Simulation summary

[r²SCAN] trigonal In5AlSb5As in #156: theoretical density = 5.372 g/cm³, mean nearest-neighbour (NN) spacing = 2.746 Å, length of lattice vector a = 4.541 Å, c lattice constant = 22.24 Å, mean distance d_avg of the 4 nearest atoms from the Sb site = 2.796 Å
[r²SCAN] CuAgSn in R-3m: theoretical density = 8.330 g/cm³, mean nearest-neighbour (NN) spacing = 2.603 Å, length of lattice vector a = 4.432 Å, c lattice constant = 20.40 Å, mean distance d_avg of the 10 nearest atoms from the Ag site = 2.880 Å
[r²SCAN] hexagonal YZrAl6 in #187: theoretical density = 3.892 g/cm³, mean nearest-neighbour (NN) spacing = 2.792 Å, length of lattice vector a = 6.089 Å, c lattice constant = 4.545 Å, mean distance d_avg of the 12 nearest atoms from the Zr site = 3.011 Å
[r²SCAN] tetragonal Sc2S in #139: theoretical density = 3.847 g/cm³, mean nearest-neighbour (NN) spacing = 2.682 Å, length of lattice vector a = 3.773 Å, c lattice constant = 14.80 Å, mean distance d_avg of the 9 nearest atoms from the S site = 2.749 Å
[r²SCAN] rhombohedral CdHgO2 in #166: theoretical density = 8.604 g/cm³, mean nearest-neighbour (NN) spacing = 2.075 Å, length of lattice vector a = 3.502 Å, c lattice constant = 18.81 Å, mean distance d_avg of the 6 nearest atoms from the Cd site = 2.322 Å
[r²SCAN] KHgBiBr3Cl3 in P1: theoretical density = 4.222 g/cm³, mean nearest-neighbour (NN) spacing = 2.717 Å, c lattice constant = 7.312 Å, mean distance d_avg of the 6 nearest atoms from the K site = 3.249 Å
[r²SCAN] orthorhombic Sc3SeO2 in #71: theoretical density = 4.770 g/cm³, mean nearest-neighbour (NN) spacing = 2.260 Å, length of lattice vector a = 3.326 Å, b-axis lattice constant = 5.079 Å, c lattice constant = 10.13 Å, mean distance d_avg of the 6 nearest atoms from the O site = 2.358 Å
[HSE06] LaSbAs2O8 in I-4: theoretical density = 5.876 g/cm³, mean nearest-neighbour (NN) spacing = 1.817 Å, length of lattice vector a = 5.108 Å, c lattice constant = 11.67 Å, average distance between La and its 8 nearest neighbours = 2.493 Å, average distance between Sb and its 8 nearest neighbours = 2.443 Å
[GGA-PBEsol] orthorhombic Li2SbTe in #38: theoretical density = 4.548 g/cm³, mean nearest-neighbour (NN) spacing = 2.750 Å, length of lattice vector a = 5.117 Å, b-axis lattice constant = 4.038 Å, c lattice constant = 9.304 Å, mean distance d_avg of the 7 nearest atoms from the Li site = 2.849 Å
[r2SCAN+D3(BJ)] monoclinic Zr4Se7S in #8: theoretical density = 5.138 g/cm³, mean nearest-neighbour (NN) spacing = 2.656 Å, length of lattice vector a = 25.72 Å, b-axis lattice constant = 3.778 Å, c lattice constant = 6.530 Å, conventional unit cell angle β = 104.7 deg
[HSE06] monoclinic Zn3CdSSe2Te in #8: theoretical density = 5.181 g/cm³, mean nearest-neighbour (NN) spacing = 2.461 Å, length of lattice vector a = 13.69 Å, b-axis lattice constant = 4.149 Å, c lattice constant = 7.169 Å, conventional unit cell angle β = 99.65 deg
[GGA-PBEsol] orthorhombic In2SbAsS6 in #31: theoretical density = 4.439 g/cm³, mean nearest-neighbour (NN) spacing = 2.473 Å, length of lattice vector a = 3.779 Å, b-axis lattice constant = 8.981 Å, c lattice constant = 13.64 Å, mean distance d_avg of the 6 nearest atoms from the As site = 2.753 Å
[r²SCAN] rhombohedral GaAl4Sb3As2 in #160: theoretical density = 4.295 g/cm³, mean nearest-neighbour (NN) spacing = 2.553 Å, length of lattice vector a = 4.231 Å, c lattice constant = 51.84 Å, mean distance d_avg of the 4 nearest atoms from the Sb site = 2.635 Å
[r²SCAN] orthorhombic HfSi2GeO8 in #71: theoretical density = 6.422 g/cm³, mean nearest-neighbour (NN) spacing = 1.824 Å, length of lattice vector a = 5.758 Å, b-axis lattice constant = 6.151 Å, c lattice constant = 6.356 Å, mean distance d_avg of the 6 nearest atoms from the Si site = 1.819 Å
[r²SCAN] Mg2GeO4 in Fddd: theoretical density = 3.970 g/cm³, mean nearest-neighbour (NN) spacing = 1.824 Å, length of lattice vector a = 5.989 Å, b-axis lattice constant = 9.597 Å, c lattice constant = 10.78 Å, d_min(Mg–any atom) = 1.991 Å [experiment: Mg2GeO4 (olivine, Pnma): density 4.04 g/cm³]
[r²SCAN] hexagonal InSeF in #186: theoretical density = 6.202 g/cm³, mean nearest-neighbour (NN) spacing = 2.513 Å, length of lattice vector a = 4.052 Å, c lattice constant = 8.012 Å, mean distance d_avg of the 3 nearest atoms from the In site = 2.427 Å
[r²SCAN] MgIn2HfO6 in R3: theoretical density = 7.262 g/cm³, mean nearest-neighbour (NN) spacing = 2.067 Å, length of lattice vector a = 5.390 Å, c lattice constant = 14.41 Å, average distance between In and its 6 nearest neighbours = 2.197 Å
[r²SCAN] Y2AgF8 in C2/m: theoretical density = 4.556 g/cm³, mean nearest-neighbour (NN) spacing = 2.147 Å, length of lattice vector a = 7.183 Å, b-axis lattice constant = 10.87 Å, c lattice constant = 4.166 Å, conventional unit cell angle β = 101.2 deg
[HSE06] monoclinic RbCrTeS in #8: theoretical density = 4.641 g/cm³, mean nearest-neighbour (NN) spacing = 2.744 Å, length of lattice vector a = 6.798 Å, b-axis lattice constant = 11.75 Å, c lattice constant = 8.328 Å, conventional unit cell angle β = 106.5 deg
[r²SCAN] monoclinic Cd3Zn2Se4Te in #8: theoretical density = 5.525 g/cm³, mean nearest-neighbour (NN) spacing = 2.542 Å, length of lattice vector a = 22.05 Å, b-axis lattice constant = 4.258 Å, c lattice constant = 6.066 Å, conventional unit cell angle β = 105.8 deg
[r²SCAN] cubic BaSrCaFeS6 in #216: theoretical density = 3.615 g/cm³, mean nearest-neighbour (NN) spacing = 2.543 Å, length of lattice vector a = 9.806 Å, average first-shell bond length around the S site = 2.264 Å
[GGA-PBEsol] cubic Lu3TlC in #221: theoretical density = 11.72 g/cm³, mean nearest-neighbour (NN) spacing = 2.554 Å, length of lattice vector a = 4.718 Å, mean distance d_avg of the 2 nearest atoms from the Lu site = 2.359 Å
[r²SCAN] orthorhombic Cd4SnTe5 in #71: theoretical density = 6.969 g/cm³, mean nearest-neighbour (NN) spacing = 3.041 Å, length of lattice vector a = 4.336 Å, b-axis lattice constant = 6.128 Å, c lattice constant = 21.64 Å, mean distance d_avg of the 6 nearest atoms from the Cd site = 3.056 Å
[r²SCAN] rhombohedral BaIr2Ru in #160: theoretical density = 10.74 g/cm³, mean nearest-neighbour (NN) spacing = 2.692 Å, length of lattice vector a = 4.424 Å, c lattice constant = 17.05 Å, mean distance d_avg of the 6 nearest atoms from the Ru site = 2.584 Å